First-principles data

Task: estimate the DFT-r2SCAN result for the (10-10) surface of MgCN2 [P63/mmc] (ending in CN2 over 2 Mg).
Answer: outer atoms move out from slab middle (C) -0.03 Å and outer atoms move out from slab middle (N) -0.06 Å

Task: estimate the r2SCAN+rVV10 result for monoclinic As1 Mg1 P1 Sn1(001) surface [Cc, no. 9] (terminated by half a plane of AsP over MgSn).
Answer: mean surface energy 0.92 J/m², filled surface states above valence top 0.41 eV, empty surface states below conduction bottom 0.38 eV and mean tensile surface stress averaged over directions 1.0 N/m

Task: estimate the r2SCAN+rVV10 with HSE06 band edges result for Co incorporated on the Mg sublattice in tetragonal ordered Mg₀.₂₅Cd₀.₇₅Te [I-42m, no. 121].
Answer: emission width at 300 K (hole capture at charge -1) 0.23 eV

Q: What does DFT-HSE06 give for Mg incorporated on the Y sublattice in orthorhombic yttrium orthocobaltite [Pnma, no. 62] (remark: further charges may be stable)?
A: The transition level above valence band (0/-1) is 0.91 eV and the transition level below conduction band (0/-1) is 2.26 eV.

In experiments on CoSi2 (Fm-3m), the work function is 4.4 eV.
Task: estimate the DFT-r2SCAN result for fluorite-type cobalt disilicide(110) surface (terminated by half a plane of CoSi₂ over CoSi₂).
Answer: work function 5.00 eV

Task: estimate the DFT-HSE06 result for Li on Zn's site in Zn3SeS2 [Cc] (site 4a at 0.02 0.24 0.5).
Answer: transition level above valence band (0/-1) 0.10 eV and transition level below conduction band (0/-1) 2.89 eV

Task: estimate the DFT-HSE06 result for Mg on Ga's site in β-Ga2Se3 [Cc] (site 4a at 0 0.09 0) (remark: further charges may be stable).
Answer: transition level above valence band (0/-1) 0.32 eV and transition level below conduction band (0/-1) 1.79 eV

Q: What does DFT-r2SCAN give for the (010) surface of Y4Pd3Si [Pmm2] (ending in Y2Pd2 over Y2PdSi)?
A: The work function is 3.38 eV.

Q: What does DFT-r2SCAN give for a neutral As vacancy defect in orthorhombic As4 Sc5 Te1 [Immm, no. 71] (Wyckoff 4j, x = 0.5, y = 0, z = 0.1, arsenic-rich growth)?
A: The unrelaxed formation energy is 4.02 eV and the change of net moment is 0.0 μB.

Q: What does DFT-r2SCAN give for a random alloy of HfN0.5C0.5 [Fm-3m]?
A: The formation energy is -1.56 eV/atom.

Q: What does r2SCAN with HSE06 band edges give for F incorporated on the O sublattice in rhombohedral Bi2 Ca1 Hf1 O6 [R3, no. 146] (Wyckoff position 9b at (0.03, 0.75, 0.61), most favourable chemical potential limit for the defect) (remark: further charges may be stable)?
A: The formation energy with Fermi level at valence band top (charge +1) is -1.85 eV.

Task: estimate the DFT-r2SCAN result for F on O's site next to Si on Ge's site in α-quartz GeO2 [P3121] (remark: F_O–Si_Ge(-1) has rearranged away from the named sites).
Answer: metastable transition level above valence band (0/-1) 3.42 eV

Task: estimate the DFT-r2SCAN result for hexagonal Al3 Ca2 Pd1(10-10) surface [P6₃/mmc, no. 194] (terminated by Ca₂Al over 2 Al).
Answer: surface energy 0.92 J/m2

Task: estimate the DFT-r2SCAN result for alpha-trigermanium tetranitride(0001) surface (terminated by 3 N over Ge₃N, from the bulk band edges).
Answer: electron affinity 4.22 eV

Q: What does r2SCAN with HSE06 band edges give for interstitial Cu in BeTe [F-43m] (in the growth that favours it most) (remark: further charges may be stable)?
A: The formation energy with Fermi level in mid gap is 2.01 eV.

Task: estimate the r2SCAN with HSE06 band edges result for a S self-interstitial in tetragonal Be1 Cd1 S2 [I-42d, no. 122] (under the most favorable growth conditions for the defect).
Answer: formation energy with Fermi level at valence band top (charge +2) 1.15 eV, formation energy with Fermi level at valence band top (charge +1) 1.45 eV, formation energy with Fermi level at valence band top (charge 0) 2.19 eV and formation energy with Fermi level at valence band top (charge -2) 8.56 eV

Q: What does r2SCAN+rVV10 give for orthorhombic ordered Mg₀.₂₅Hg₀.₇₅Te(010) surface [Pmn2₁, no. 31] (terminated by MgHgTe₂ over Hg₂Te₂)?
A: The calculated gap at face is 0.45 eV.

Q: What does r2SCAN with HSE06 band edges give for P on As's site in RhSbAs [P21/c] (in the growth that favours it most)?
A: The formation energy with Fermi level in mid gap is 0.09 eV.

Task: estimate the DD-RSH-CAM result for a Se vacancy defect in cubic ordered Mg₀.₇₅Hg₀.₂₅Se [P-43m, no. 215] (remark: further charges may be stable).
Answer: transition level above valence band (+2/0) 1.90 eV and transition level below conduction band (+2/0) 1.14 eV

Task: estimate the r2SCAN+U result for a neutral La vacancy in La3Ni2O7 [Cmcm] (site 8g at 0.18 0.24 0.25, La-rich).
Answer: formation energy 9.21 eV

Task: estimate the r2SCAN+rVV10 result for triclinic O21 S6 Sb2(012) surface [P-1, no. 2] (terminated by O (out of SbSO) over SO (out of SO₄), 2 O, Sb (out of SbO), half a plane of O, O (out of SbO), SO, S, 3 O (out of SO₄), O, 3 O, O, S₂O₆, SbS (out of SbSO) and SbSO, from the bulk band edges).
Answer: electron affinity 3.70 eV

Q: What does DFT-r2SCAN give for a neutral Si vacancy defect in tetragonal Au1 Ca2 Si3 Zn4 [P-4m2, no. 115] (1b site (0.5, 0.5, 0), under Si-rich conditions) (remark: ends as Zn on Si's site beside a vacancy of Zn)?
A: The unrelaxed formation energy is 1.13 eV.

Q: What does r2SCAN+rVV10 with HSE06 band edges give for antisite Cd on the Se sublattice in cubic Be1 Cd3 Se4 [P-43m, no. 215] (under the most favorable growth conditions for the defect)?
A: The formation energy with Fermi level at valence band top (charge +2) is -0.57 eV.

Task: estimate the DFT-r2SCAN result for tetragonal La2 O1 Sc2 Sn2 [I4/mmm, no. 139].
Answer: site moments (La) 0.19 μB, site moments (Sc) 0.14 μB and site moments (Sn) -0.04 μB